{"formula": "amorphous InGaZnO4 generated with a cooling rate of 3 K/ps", "case": "O atom (bonded to 2 In and 1 Zn at 2.00 to 2.20 Å), quenched structure 4, no defects", "xc": "DFT-r2SCAN", "remark": "such values missed their lab check; a learned potential made the glass", "electric quadrupole coupling constant C_Q of the O-17 nucleus [MHz]": 5.96, "quadrupole asymmetry parameter η": 0.23}